{"compound": "Ag3Ni(111) surface", "space_group": "Pm-3m", "system": "9.0 Å slab", "method": "r2SCAN", "remark": "doubtful", "N(E) within ~0.2 eV of E_F [states/eV per atom]": 0.479}
{"compound": "zinc blende BiIn(110) surface", "system": "19.4 Å slab", "method": "PW91", "remark": "doubtful", "N(E) within ~0.2 eV of E_F [states/eV per atom]": 0.053}
{"compound": "AlInN2", "space_group": "P3m1", "system": "Sn_Al defect, 1 in every 9, with +1.6% equibiaxial strain parallel to (0001) in the ordered crystal's frame", "method": "PW91", "remark": "doubtful: it includes the strain energy of another functional's geometry", "substitution energy [eV]": 3.7}
{"compound": "hcp Ru", "space_group": "P63/mmc", "system": "(0001) surface, 17.2 Å film", "method": "PBEsol+SOC", "vacuum work function [eV]": 5.1, "expt.": "work function = 5.4 eV (hcp, single crystal, (0001) face)"}
{"compound": "zinc blende AlAs(110) surface", "space_group": "F-43m", "system": "22.3 Å slab", "method": "HSE06@PBE", "theoretical lowest direct band-gap energy E_dir [eV]": 2.225, "expt.": "bulk AlAs (zincblende, F-43m): smallest direct gap = 3.14 eV (300 K, transmission)"}
{"compound": "Al6P3Sb2As", "space_group": "C2", "system": "neutral P_Sb defect, 36-site supercell, all Δμ = 0 relative to the elemental phases", "method": "PBE", "E_f [eV]": -1.1}
{"compound": "RhSb2Se8", "space_group": "P-1", "method": "r2SCAN", "remark": "doubtful: it includes the strain energy of another functional's geometry", "Rh3Se8–Sb3Se8 mixing energy (R-3 endmembers as reference) [meV atom⁻¹]": 29.77}
{"compound": "PdRb2Te2", "space_group": "Immm", "method": "LDA", "formation energy [eV/atom]": -0.8}
{"compound": "SnPtS2TeSe", "system": "sheet", "method": "LDA", "ionization potential [eV]": 5.1}
{"compound": "In7P5As2", "space_group": "Cm", "method": "PBE0@PBE", "theoretical widest DOS gap near the Fermi level E_F [eV]": 1.548, "theoretical energy separation between the highest filled and lowest empty states [eV]": 1.548}
{"compound": "W3MoS8", "space_group": "R3m", "system": "2D sheet, 1 monolayer", "method": "PBE0@PBE", "ionization potential [eV]": 6.4}
{"compound": "HfAgRbTe3(010) surface", "space_group": "P21/m", "system": "12.5 Å slab", "method": "HSE06", "theoretical lowest direct band-gap energy E_dir [eV]": 1.627}
{"compound": "BiLa", "system": "(001) slab, ~10 Å thick, outermost La replaced by Ga", "method": "PW91", "vacuum work function [eV]": 4.7}
{"compound": "InSc3N4(11-20) surface", "space_group": "R-3m", "system": "4.8 Å slab", "method": "PBE", "remark": "doubtful: it includes the strain energy of another functional's geometry", "E_surf [J m-2]": 2.5}
{"compound": "ScTaAl2", "space_group": "Pmn21", "system": "(100) surface, 3.8 Å film", "method": "BLYP", "remark": "doubtful: it includes the strain energy of another functional's geometry", "E_surf [J m-2]": 1.2}
{"compound": "CdZnSSe", "space_group": "R3m", "system": "neutral S vacancy, 28-atom cell", "method": "PBEsol", "average outward displacement of the defect's nearest neighbors [angstrom]": -0.301, "largest atomic shift in the host crystal [angstrom]": 0.585}